B2GP-PLYP-D3(BJ)//ωB97X-D3(BJ) predicts that gaseous c-C4F8 (name: octafluorocyclobutane) (remark: not checked against measurements) has a vertical detachment energy of the anion of 1.89 eV.
harmonic transition-state theory on r2SCAN+rVV10//rev-vdW-DF2 gives the reaction AlH2(CH3O)* → AlH(CH3O)* + H* on Al-terminated Al3Ta(110) (remark: the same calculation in rev-vdW-DF2 missed its lab check on barriers) a log10 of the rate constant of the forward reaction in s⁻¹ at 200 °C of 6.0, a log10 of the rate constant of the forward reaction in s⁻¹ at 300 °C of 7.4, a log10 of the rate constant of the forward reaction in s⁻¹ at 400 °C of 8.4 and a log10 of the reaction probability per gas-surface collision at 300 °C of 0.0.
r2SCAN meta-GGA gives an In atom (bonded to 5 O and 1 H; to 6 O without the defect; 1.98 Å from the defect) at an O vacancy holding one H (charge +1; as H on metal; the missing O was bonded to 3 In; nearest metals In at 2.0 Å, In at 2.1 Å, In at 2.2 Å, In at 3.2 Å and Ga at 3.6 Å) in amorphous oxide with a metal composition of In:Ga:Zn = 3:1:1 (remark: not checked against measurements; a learned potential made the glass; without the cell's charged background, about 0.2 eV higher per unit of positive charge; with the core hole its sign may differ) an initial-state In 1s core-level binding energy shift relative to the In average in the defect-free film of 0.17 eV and an initial-state chemical shift of the In 1s XPS binding energy from the same atom's defect-free value of 0.58 eV.
binary-encounter-Bethe (BEB) theory on Hartree-Fock orbitals with an ωB97M-V threshold predicts that gaseous Mo(NtBu)2(NH2) (name: amidobis(tert-butylimido)molybdenum) (remark: not checked against measurements; Hartree-Fock's electronic state may differ from DFT's) has a peak electron-impact total ionization cross section (TICS) of 31.6 Å² and an electron energy at the ionization cross section maximum of 77 eV.
r2SCAN-D4/SMD//B3LYP-D4 gives the hydrolytic breaking of the Si-Si bond by aqueous acid (H3O⁺) in silicon modeled as the cluster SiH(SiH3)(OH)-SiH3 (associative attack at 1 molar etchant, with 3 more water molecules included explicitly) (remark: this method missed its lab check; probably too high, as the hydronium must stay beside the bond) a largest free energy barrier at 25 °C measured from the reactants or any preceding minimum of 149.3 kJ/mol and a decadic logarithm of the Eyring–Polanyi rate per bond in s⁻¹ at 25 °C with etchant at 1 mol dm⁻³ of -13.4.
LC-ωPBE-D3(BJ)/SMD//B3LYP-D4 gives germanium–hydrogen bond cleavage in Ge(OH)3-H by HF under aqueous conditions (1 M etchant, 3 more waters treated explicitly, associative channel, distinct from the lowest-lying path found) (remark: this method missed its lab check; ωB97M-V's barriers for Ge and SiGe are far above those from measured etch rates) a largest free energy barrier at 25 °C measured from the reactants or any preceding minimum of 133.1 kJ/mol.
ωB97M-V//PBE0-D3(BJ) predicts that gaseous NbBr2 has a ground-state spin multiplicity, M = 2S + 1 of 4.
rev-vdW-DF2 with HSE06 band edges predicts that Se on N's site in β-Si3N4 (space group P63/m) (on the 2c site with 3 Si neighbours at a mean 1.73 Å, with the pure elements as reservoirs) (remark: not converged with the cell's size; not checked against measurements) has a defect formation enthalpy with the Fermi energy at midgap of 6.15 eV and a most stable charge state with the Fermi level at midgap of 1 e.